Calculated properties

Formula, Space group, System, Functional, Remark, Result
NbTiAlC, P63/mmc, chemically disordered alloy, r²SCAN, -, mean nearest neighbour distances (Nb–C) 2.17 Å; mean nearest neighbour distances (Ti–C) 2.12 Å
BiZn2VO6, P-1, Bi vacancy, r²SCAN with HSE06 band edges, -, transition level above valence band (+1/0) 1.40 eV; transition level below conduction band (+1/0) 2.64 eV; transition level above valence band (-2/-3) 2.05 eV; transition level below conduction band (-2/-3) 1.99 eV
3C-silicon carbide, -, nearest-neighbor H_i–V_Si pair, HSE06, v_Si–H_i(+1) can rearrange into a lower defect; v_Si–H_i can rearrange into a lower defect; v_Si can rearrange into a lower defect, binding energy (positive if they attract) (v_Si(0) + H_i(+1) → v_Si–H_i(+1)) 2.63 eV
W0.25Ta0.75S2, R3m, random alloy, r²SCAN+rVV10, -, mean nearest neighbour distances (W–S) 2.43 Å; mean nearest neighbour distances (Ta–S) 2.46 Å